DFT results

crystal & space group & case & method & result \\
\hline
TlAsO3 & R-3 & - & r2SCAN & theoretical band gap 3.21 eV \\
FeTaO4 & P21/c & - & r2SCAN+U+rVV10 & bulk modulus 76 GPa \\
Zn2PN3 & Cmc21 & - & AFQMC on cohesion (against r2SCAN) & correction by AFQMC to the cohesive energy 0.02 eV per atom \\
V3Mn4Ga & Im-3m & double counting: fixed, bands: pbesol, kelvin: 300 & PBEsol+DMFT at 300 K with a fixed double counting & magnetic ions' share of the states at the poorer edge of the gap by DMFT, taken as 0 if there is no gap or a wide band sets it 0.00 % \\
Li6MgF8 & Fm-3m & (311) surface & r2SCAN & surface energy 0.79 J/m² \\
CoGaB & C2/c & - & r2SCAN & formation energy -0.04 eV per atom \\
MnCrVO6 & Pc & - & r2SCAN+U & magnetic moment 0.00 μB per atom \\
Cu3PdSbSe5 & P212121 & - & HSE06+D3 & formation energy -0.25 eV per atom \\